Computed values

[DFT (r2SCAN)] Ag2MgSiS4 (space group I-42m): enthalpy of formation = -0.8 eV/atom
[DFT (r2SCAN)] orthorhombic niobium vanadium sulfide (NbV₂S) (space group #63), (021) surface: surface energy = 2.1 J/m^2
[r2SCAN+rVV10] Bi2AlO5 (space group P21): calculated smallest direct band-gap energy E_g,dir = 1.00 eV
[DFT (r2SCAN)] orthorhombic tungsten germanide (W₆Ge) (space group #47): ρ = 17.72 g/cm³, signed distance to the hull of all other phases (positive above) = 177 meV per atom, cohesive energy of the solid = 7.21 eV/atom, electronic DOS g(E_F) = 0.45 per eV per atom
[a fit to the RPA's screening (on r2SCAN's bands)] triclinic Sc₃In₃N₂O₂F₂₀ (space group #1): range-separation parameter = 1.34 Å⁻¹
[DFT (r2SCAN)] hexagonal titanium gallium boride (Ti₃GaB₈) (space group #191), (202̄1) surface: E_vac − E_F = 4.4 eV
[r2SCAN+rVV10] monoclinic tin molybdenum oxide (Sn₂MoO₇) (space group #14): enthalpy of formation = -2.0 eV/atom
[r2SCAN+rVV10] triclinic gallium tantalum selenide (Ga₂TaSe₅) (space group #1): ρ = 5.95 g/cm³, signed distance to the hull of all other phases (positive above) = 44 meV per atom, cohesive energy of the solid = 4.23 eV/atom
[DFT (r2SCAN)] cubic Co-Ni-Zn-Ga compound Co₄Ni₈Zn₃Ga (space group #221): maximum local magnetic moment = 2.01 μ_B, J_s = 0.67 T, magnitude of the spin polarization at the Fermi level = 25 %, energy change from FM to the most stable non-FM ordering = 4.7 meV per magnetic atom
[DFT (r2SCAN)] tetragonal iron beryllium silicide (FeBeSi₂) (space group #119): maximum local magnetic moment = 1.89 μ_B, J_s = 0.00 T, magnitude of the spin polarization at the Fermi level = 0.00 %, energy change from FM to the most stable non-FM ordering = -127.1 meV per magnetic atom
[DFT (r2SCAN)] Mg7Ga4 (space group P-6m2): ρ = 3.39 g/cm³, signed distance to the hull of all other phases (positive above) = 12 meV per atom, cohesive energy of the solid = 2.27 eV/atom, electronic DOS g(E_F) = 0.28 per eV per atom
[DFT (r2SCAN)] Co2NbSi (space group P21/m) (remark: the magnetic order is undecided): maximum local magnetic moment = 1.74 μ_B, J_s = 0.47 T, magnitude of the spin polarization at the Fermi level = 21 %, energy change from FM to the most stable non-FM ordering = 3 meV per magnetic atom
[DFT (r2SCAN)] orthorhombic Ba-Ti-Cu compound BaTi₄Cu₂ (space group #63): enthalpy of formation = 0.1 eV/atom
[r2SCAN+rVV10] triclinic tin molybdenum oxide (SnMoO₃) (space group #2): calculated energy gap = 0.4 eV
[r2SCAN+rVV10] Ti2PN (space group R-3m): enthalpy of formation = -1.5 eV/atom
[DFT (r2SCAN)] trigonal ZrGeSiO₆ (space group #149): ρ = 5.35 g/cm³, signed distance to the hull of all other phases (positive above) = 96 meV per atom, cohesive energy of the solid = 6.27 eV/atom